With r2SCAN+rVV10, we obtain for HCOOH on an a-SiO2 slab with surface densities of 2.1 trimethylsiloxy and 2.1 OH per nm² (coverage 0.69 per nm², intact) (remark: not checked against measurements; distant slab atoms move, so it may depend on the cell's size; one small patch, and a learned potential made the glass; the surface is metastable, as it has a lower form; at best metastable, as a reacted form is lower in r2SCAN+rVV10) an adsorption energy (negative if bound) of -0.70 eV. With HSE06-D3//r2SCAN+rVV10, we obtain for RuCp2 adsorbed on GaN(0001), with OH on three in four of the top Ga atoms and H2O on the rest (coverage 0.95 per nm², intact) (remark: not checked against measurements; the slab has an unscreened polarization field; the surface is metastable, as it has a lower form) an adsorption energy (negative if bound) of -0.61 eV. With HSE06-D3//r2SCAN+rVV10, we obtain for MgCp2 adsorbed on bare MgO(100) (coverage 0.71 per nm², intact) (remark: not checked against measurements) an adsorption energy (negative if bound) of -0.75 eV. With ωB97M-V//r2SCAN+rVV10, we obtain for GaMe3 adsorbed on aminated monoclinic HfO2(001), with 3.8 bridging NH2 and 3.8 bridging OH per nm² (coverage 0.95 per nm², intact) (remark: not checked against measurements; the surface is metastable, as it has a lower form) an adsorption energy (negative if bound) of -1.12 eV. Calculations on hexafluorobutadiene adsorbed on amorphous Al2O3 with 7.2 OH per nm² (coverage 0.90 per nm², intact) with RPBE-D3//r2SCAN+rVV10 (remark: not checked against measurements; one small patch, and a learned potential made the glass; the surface is metastable, as it has a lower form) yield an adsorption energy (negative if bound) of -0.57 eV. With RPBE-D3//r2SCAN+rVV10, we obtain for RuO4 adsorbed on 4H-SiC(0001), with one H on each top Si atom (coverage 1.02 per nm², intact) (remark: not checked against measurements; at best metastable, as a reacted form is lower in r2SCAN+rVV10) an adsorption energy (negative if bound) of -0.33 eV. Calculations on AlMe3 adsorbed on chlorinated rutile TiO2(110), with 2.6 terminal Cl and 2.6 bridging Cl per nm² (coverage 0.87 per nm², intact) with RPBE-D3//r2SCAN+rVV10 (remark: not checked against measurements; depends on the slab's thickness; counts from the monomer, though the vapour can be largely dimers; at best metastable, as a reacted form is lower in r2SCAN+rVV10) yield an adsorption energy (negative if bound) of -0.99 eV. Calculations on AlMe3 adsorbed on AlN(10-10), with one OH on each top Al and one H on each top N (coverage 1.08 per nm², intact) with RPBE-D3//r2SCAN+rVV10 (remark: not checked against measurements; counts from the monomer, though the vapour can be largely dimers; the surface is metastable, as it has a lower form) yield an adsorption energy (negative if bound) of -1.15 eV. With r2SCAN+rVV10, we obtain for MeCHO adsorbed on Si(100)-(2×1), with one H on each dimer atom (coverage 0.85 per nm², intact) (remark: not checked against measurements; at best metastable, as a reacted form is lower in r2SCAN+rVV10) an adsorption energy (negative if bound) of -0.31 eV. With r2SCAN+rVV10, we obtain for Mo(C6H6)2 adsorbate on TiN(111) capped with a saturated NH layer in place of the next N layer (coverage 1.08 per nm², intact) (remark: not checked against measurements; an idealized termination) an adsorption energy (negative if bound) of -0.66 eV. Calculations on SiH3N(CH3)2 adsorbed on Co/Si-terminated CoSi(100) precovered with 1.3 iPr-amd per nm² (1.56 nm² cell, iPr-amd: N,N'-diisopropylacetamidinate) with RPBE//rev-vdW-DF2 (remark: the same calculation in rev-vdW-DF2 missed its lab check on clean surfaces; it may split as it lands) yield an adsorption energy (negative if bound) of 0.67 eV. Calculations on the NH3 adsorbate on the Si termination of hexagonal MoSi2(10-11) with RPBE//rev-vdW-DF2 (remark: the same calculation in rev-vdW-DF2 missed its lab check) yield an adsorption energy (negative if bound) of -0.49 eV. Calculations on benzene adsorbed on β-Si3N4(0001) with 6.0 F and 6.0 NH per nm² (coverage 0.67 per nm², intact) with rev-vdW-DF2//r2SCAN+rVV10 (remark: not checked against measurements) yield an adsorption energy (negative if bound) of -0.36 eV. Calculations on OH on an initially clean (110) surface of GaAs (coverage 0.74 per nm², intact) with HSE06-D3//r2SCAN+rVV10 (remark: the same calculation in r2SCAN+rVV10 missed its lab check) yield an adsorption energy (negative if bound) of -2.49 eV. With optB88-vdW//rev-vdW-DF2, we obtain for CH3CH(CH3)CHC(CH3)CH3* on Ru(0001) (remark: the same calculation in rev-vdW-DF2 missed its lab check) an adsorption energy (negative if bound) of -1.28 eV and a formation energy (against CH4(g) and H2(g)) of 3.77 eV. Calculations on GaEt3 adsorbed on a free monolayer of MoS2 (coverage 0.72 per nm², intact) with rev-vdW-DF2//r2SCAN+rVV10 (remark: not checked against measurements) yield an adsorption energy (negative if bound) of -0.70 eV.